Simulation summary

Task: estimate the r2SCAN result for La2RuAl3 (R-3m).
Answer: mean Bader basin volume (La) 22.1 Å³, mean Bader basin volume (Ru) 26.3 Å³ and mean Bader basin volume (Al) 18.2 Å³

Task: estimate the r²SCAN+rVV10 result for K3Ce3PaS8 (R-3m).
Answer: mean Bader basin volume (K) 21.8 Å³, mean Bader basin volume (Ce) 20.8 Å³, mean Bader basin volume (Pa) 20.3 Å³ and mean Bader basin volume (S) 35.4 Å³

Task: estimate the r2SCAN result for VMo4Ir5 (P4/mmm).
Answer: mean Bader basin volume (V) 9.2 Å³, mean Bader basin volume (Mo) 12.6 Å³ and mean Bader basin volume (Ir) 17.1 Å³

Task: estimate the r²SCAN+rVV10 result for C24H12I4N2 (P-1).
Answer: mean Bader basin volume (C) 11.1 Å³, mean Bader basin volume (H) 7.2 Å³, mean Bader basin volume (N) 13.5 Å³ and mean Bader basin volume (I) 44.3 Å³

Task: estimate the r²SCAN+U result for KNp6O18 (P1).
Answer: mean Bader basin volume (K) 22.6 Å³, mean Bader basin volume (Np) 14.9 Å³ and mean Bader basin volume (O) 16.6 Å³

Task: estimate the r2SCAN result for Rb2CaH4 (I4/mmm).
Answer: mean Bader basin volume (Rb) 30.8 Å³, mean Bader basin volume (Ca) 14.3 Å³ and mean Bader basin volume (H) 17.8 Å³

Task: estimate the r2SCAN result for KBiMgF6 (P-31c).
Answer: mean Bader basin volume (K) 20.7 Å³, mean Bader basin volume (Bi) 18.6 Å³, mean Bader basin volume (Mg) 4.5 Å³ and mean Bader basin volume (F) 17.9 Å³

Q: What does r²SCAN+rVV10 give for C18H11BrCl2N2O (P-1)?
A: The mean Bader basin volume (C) is 10.1 Å³, the mean Bader basin volume (H) is 6.0 Å³, the mean Bader basin volume (O) is 14.3 Å³, the mean Bader basin volume (N) is 19.5 Å³, the mean Bader basin volume (Br) is 34.8 Å³ and the mean Bader basin volume (Cl) is 29.9 Å³.